Simulation summary

| Compound | Symmetry | Case | Method | Remark | Result | measured |
|---|---|---|---|---|---|---|
| polar orthorhombic (Pca21) HfO2 with Zn on 9.38% of the cation sites and compensating vacancies on 4.69% of the O sites | - | stress-free, one quasi-random Hf29Zn3O61 cell | LDA | not checked against measurements | unit-cell parameter a 5.136 angstrom; b-axis lattice constant 4.975 angstrom; lattice constant c 5.005 angstrom | - |
| ZnO, layered hexagonal, buckling suppressed by constraint, Cd dopant on 50% of cation sites | - | σ = 0, single SQS configuration, Zn24Cd24O48 | LDA | not checked against measurements | unit-cell parameter a 3.576 angstrom; lattice constant c 4.581 angstrom | - |
| Be-doped wurtzite ZnO with Be on 41.7% of cation sites | - | σ = 0, single SQS configuration, Zn28Be20O48 | r²SCAN+rVV10 | not checked against measurements | unit-cell parameter a 2.998 angstrom; lattice constant c 4.858 angstrom | - |
| Pca2₁ ZrO2 with 3.12% Be on cation sites, compensated by vacancies on 1.56% of O sites | - | (111) growth plane, -2% biaxial strain, disorder represented by a single quasi-random Zr31BeO63 supercell | r2SCAN | not checked against measurements | unit-cell parameter a 5.242 angstrom; b-axis lattice constant 5.051 angstrom; lattice constant c 5.045 angstrom | - |
| Mg/Ta co-substituted anatase TiO2 with 1 Mg and 2 Ta on the Ti sublattice per 8 f.u. | - | minimum-energy configuration among those tried, stress σ = 0, SG Cm, ideal anatase axes a ≤ b | LDA | not checked against measurements | cell parameter a 3.775 angstrom; b-axis length 3.783 angstrom; lattice parameter c 9.687 angstrom; V per formula unit 34.59 Å³; largest cell-angle deviation Δθ_max from 90° 0.1 deg | - |
| random substitutional Au0.75Pd0.25 alloy with the fcc structure | - | - | r2SCAN | - | a-axis lattice parameter 4.069 angstrom; mean Au-Au bond distance 2.891 angstrom; mean Au-Pd bond distance 2.859 angstrom; mean Pd-Pd bond distance 2.867 angstrom | - |
| anatase TiO2 with 1 Y for Ti and 1 interstitial H in 16 formula units | - | lowest arrangement found, stress-free, space group Pm, the ideal anatase cell's axes a ≤ b | PBEsol | not checked against measurements | cell parameter a 3.790 angstrom; b-axis length 3.795 angstrom; lattice parameter c 9.735 angstrom; V per formula unit 35.01 Å³; largest cell-angle deviation Δθ_max from 90° 0.4 deg | - |
| Zn/Ti co-substituted AlN in the layered hexagonal phase, kept flat, with cation-site fractions of 8.33% and 8.33%, respectively | - | σ = 0, single SQS configuration, Al40Zn4Ti4N48 | r2SCAN | not checked against measurements | unit-cell parameter a 3.316 angstrom; lattice constant c 4.208 angstrom | - |
| wurtzite ZnO with Be on 25% of the cation sites | - | (0001) film at -2% biaxial strain, one quasi-random Zn36Be12O48 cell | r²SCAN+rVV10 | not checked against measurements | unit-cell parameter a 3.027 angstrom; lattice constant c 5.067 angstrom | - |
| rock salt GaN with Zn on 4.17% of the cation sites and Ta on 2.08% of the cation sites | - | stress-free, one quasi-random Ga45Zn2TaN48 cell | LDA | not checked against measurements | unit-cell parameter a 4.194 angstrom | - |
| B-doped rutile TiO2 with 1 B replacing Ti and 1 interstitial H per 8 formula units | - | stress-free P1 cell, most stable atomic arrangement found, axes from the ideal rutile unit cell (a ≤ b) | r²SCAN+rVV10 | not checked against measurements | cell parameter a 4.587 angstrom; b-axis length 4.674 angstrom; lattice parameter c 2.913 angstrom; V per formula unit 31.22 Å³; largest cell-angle deviation Δθ_max from 90° 0.6 deg | - |
| TaMoN | P4/nmm | - | r2SCAN | the lattice has imaginary phonons at 295 K in one or more functionals | a-axis lattice constant 3.078 angstrom; lattice parameter c 7.815 angstrom | a = 3.081, c = 7.8 Å (Z phase, filled θ-CuTi type) |